Compound, System, Method, Remark, Surface-normal component of the infrared intensity per cell [km/mol]
clean Mo(110), "band of the bend of SiH bonded to four Mo (the higher in wavenumber of 2 such; one mode per cell) at the reacting site after the step SiH3* → SiH2* + H* (earlier: SiH4 dissociates at its bond to H), 1.1 nm² per periodic cell", rev-vdW-DF2, not checked against measurements; the product may have lower forms, 2.4